Simulation summary

Compound & Space group & Method & Volume per atom [Å^3/atom] \\
\hline
C2 Cr1 K1 O6 & R$\bar{3}$, No. 148 & r2SCAN+U & 12.0 \\
NaTlB2Br8 & R-3 & r2SCAN+rVV10 & 27.3 \\
MoCr3N & Pm-3m & r²SCAN & 11.6 \\
V2Co21B6 & Fm-3m & r²SCAN & 9.6 \\